Simulation summary

Task: estimate the r2SCAN+rVV10 + harmonic transition-state theory on rescaled rev-vdW-DF2 geometries and vibrations result for outward diffusion of H at the Al/Ru-terminated RuAl(110) surface (1.3 H atoms/nm², from its most stable site up to 2.15 Å deep to that on the surface, no tunneling) (remark: not checked against measurements; the slab may have a lower magnetic state; almost no barrier, so only a formal rate).
Answer: log10 of the rate coefficient in 1/s at 200 °C 13.0, log10 of the rate coefficient in 1/s at 300 °C 13.1 and log10 of the rate coefficient in 1/s at 400 °C 13.1

Q: What does HSE give for sulfur on the oxygen site next to hydrogen in an interstitial position (S_{O}–H_{i}) in monoclinic HfO2 (space group P21/c) (on the O site with 3 Hf neighbours at a mean 2.08 Å, net spin 0 μB at charge +3 and 1 μB at charge +2) (remark: it has rearranged away from the named sites; one charge is never the lowest (negative U); such energies were too low in their lab check)?
A: The vertical luminescence energy for conduction-band electron capture, initial defect charge +3 is 1.10 eV.

Q: What does DD-PBE0 on HSE06 geometries give for copper on the lanthanum site (CuLa) in hexagonal La2O3 (space group P-3m1) (charge -1, spin 1/2, about Cs symmetry, nucleus: Cu with 4 O at 1.93 to 2.12 Å and 2 La at 3.20 Å, part of the defect and with the most spin)?
A: The local spin population from Voronoi analysis is 0.658 electrons.

Q: What does r2SCAN+rVV10 on rescaled r2SCAN geometries give for phosphorus in an interstitial position (P_{i}) in hexagonal TaSi2 (space group P6222) (most stable site, P next to 4 Si and 4 Ta, P taken from P2 gas) (remark: not checked against measurements)?
A: The energy of solution ΔE_sol (ZPE not included) is 2.99 eV and the E_sol incl. r2SCAN ZPE is 3.03 eV.

Task: estimate the DD-r2SCAN result for arsenic on the silicon site next to sulfur on the oxygen site (AsSi–SO) in α-quartz SiO2 (space group P3221) (in its lowest form at each charge) (remark: not checked against measurements).
Answer: relaxation volume ΔV_rel of the -1 charge state, Fermi energy at the valence band edge 33.6 Å^3, relaxation volume of the defect with charge -1, electron chemical potential at the CBM 12.9 Å^3, slope of defect formation energy vs. (001) biaxial tensile strain, charge state -1, Fermi level at VBM -154 meV/%, rate of change of the formation energy with uniaxial-stress tensile strain along [100], q = -1, Fermi energy at the valence band edge, lowest value over orientations -109 meV/% and upper limit over orientations of the formation energy vs. tensile strain slope, uniaxial stress along [100], charge -1, Fermi energy at the valence band edge -22 meV/%

Task: estimate the LAK with a full core hole on r2SCAN geometries result for an O atom (of a hydroxyl; neighbours Zn at 2.04 Å (which has 6 O), Zn at 2.06 Å (4 O), In at 2.24 Å (6 O); H at 0.975 Å; 0.98 Å from the defect) at interstitial H (charge +1; as a hydroxyl; nearest metals Zn at 2.4 Å, Zn at 2.5 Å, Ga at 2.6 Å, In at 2.8 Å and Zn at 2.8 Å) in amorphous InGaZnO4 quenched at 270 K/ps (1 eV broadening, energy scale calibrated to ZnO's measured peak) (remark: not checked against measurements; a learned potential made the glass; includes a lasting rearrangement of the glass).
Answer: peak absorption cross section at the oxygen K edge (1st peak out of 2) 1.56 Mb and O K-edge XANES peak height (absolute cross section, 2nd of 2 peaks) 1.09 Mb

Q: What does r2SCAN+rVV10 give for the removal of one surface atom as IrO2(g) on O-covered Ir(100) at a coverage of 10.2 O atoms/nm², starting from the clean surface (1.18 nm² cell) (remark: not checked against measurements; a rebuilt layer, which a real surface needn't reach; an upper bound)?
A: The energy cost of removal at the easiest site found, with any ligands abstracted from the surface is 5.24 eV.

Q: What does optB88-vdW//rev-vdW-DF2 give for CH3CH(CH3)OH on Mo(110) in the presence of preadsorbed Cp (2.3 × 10¹⁴ cm⁻²) (1.75 nm² cell) (remark: the same calculation in rev-vdW-DF2 missed its lab check on clean surfaces; the clean surface's cell may differ in width)?
A: The coverage-induced change in adsorption energy from the clean surface (positive if weaker) is 0.20 eV.

Task: estimate the transition-state theory on r2SCAN+rVV10 with RPBE's prefactor result for a lone Ir adatom at a step of Ni(100) whose edge runs along a close-packed row (remark: this method missed its lab check on barriers; the adatom is metastable, as it's lower once it enters or rearranges the surface; the prefactor is assumed, and may be tenfold off).
Answer: exchange-mediated step-descent rate per path, 25 °C 0.68 s⁻¹, exchange-mediated step-descent rate per path, 100 °C 230 s⁻¹, exchange-mediated step-descent rate per path, 250 °C 170000 s⁻¹ and exchange-mediated step-descent rate per path, 400 °C 6.7e+06 s⁻¹

Q: What does r²SCAN give for gold on the barium site (AuBa) in rhombohedral BaTiO3?
A: The Q_Bader(Au), q = +3 is 1.48 e, the Q_Bader(Au), q = +2 is 1.30 e, the Q_Bader(Au), q = +1 is 1.11 e and the Q_Bader(Au), q = -1 is 0.56 e.

Q: What does rev-vdW-DF2 give for CH3CH(CH3)OH* decomposition to CH3C(CH3)OH* and H* on the (111) face of rhodium carrying 1.9 acetylacetonate groups per square nanometer (1.57 nm² cell, acac: acetylacetonate) (remark: the barrier may be too high, as the path starts above the reactants' lowest state)?
A: The C-H bond length in the transition state (breaking bond) is 1.56 Å, the abs(ν_imag) at the TS, rigid slab is 880 1/cm, the net Bader charge of the adsorbate at the transition state is 0.12 e and the ZPVE correction to the forward barrier height is -0.18 eV.

Q: What does LAK on r2SCAN geometries give for a Zn atom (bonded to 4 O; 3.62 Å from the defect) at an O vacancy holding one H (charge -1; as H on metal; the missing O was bonded to 3 In and 2 Zn; nearest metals In at 1.8 Å, Zn at 2.1 Å, In at 2.3 Å, In at 2.8 Å and Zn at 2.9 Å) in a-InZnO (In:Zn = 1:2) (remark: such values missed their lab check; a learned potential made the glass; it may ionize in a larger cell; metals trap two of the electrons, and in HSE06 such forms are almost never as stable as charge +1; the sign means little, as η is near 1)?
A: The electric quadrupole interaction constant C_Q(⁶⁷Zn) is 5.5 MHz.

Task: estimate the r2SCAN+rVV10 result for a gain peak (mostly the N-H stretch of weakly hydrogen-bonded NH bonded to three Ga) in the infrared difference spectrum (after less before, reacting groups only, field normal to the surface, 20 cm-1 line width) of the step N-H* + SiMe3(NMe2) → N-SiMe3* + HNMe2 on (10-10) surface of GaN with one NH2 group bonded to each outermost gallium and one hydrogen atom to each outermost nitrogen (1.0 nm² cell) (remark: the product may have lower forms).
Answer: ω_harm 3400 1/cm

Task: estimate the RPBE//rev-vdW-DF2 result for adsorbed O2 on Ru(10-15) bearing 2.2 preadsorbed trimethylenemethane (tmm) units per nm² (1.35 nm² cell, tmm: trimethylenemethane) (remark: the same calculation in rev-vdW-DF2 missed its lab check on clean surfaces; the layer rearranges into a lower form than its reference; an adsorbed state may be short-lived; it may split as it lands; the search may have missed a lower arrangement of the layer).
Answer: energy of adsorption (negative = exothermic) -2.35 eV

Q: What does collision-limit rate theory on ωB97M-V//ωB97X-D3(BJ) give for the vapor-phase conversion of TiH2I2 and SiH4 into TiH3I and SiH3I by exchange of ligands (remark: not checked against measurements; no saddle was found, and the real rate may be far lower; the pair may lose H2 instead)?
A: The log10 of the upper-bound bimolecular rate constant in cm³/(molecule·s) at 100 °C (high-pressure limit) is -24.6, the log10 of the upper-bound bimolecular rate constant in cm³/(molecule·s) at 200 °C (high-pressure limit) is -21.2, the log10 of the upper-bound bimolecular rate constant in cm³/(molecule·s) at 300 °C (high-pressure limit) is -18.9 and the log10 of the upper-bound bimolecular rate constant in cm³/(molecule·s) at 400 °C (high-pressure limit) is -17.3.

Q: What does CCSD(T)//ωB97X-D3(BJ) give for the gas-phase dissociative ionization e⁻ + GaCl3(NHMe2) → GaCl2(NHMe2)⁺ + Cl + 2 e⁻ (remark: not checked against measurements)?
A: The reaction threshold energy from thermochemistry at 0 K is 10.93 eV.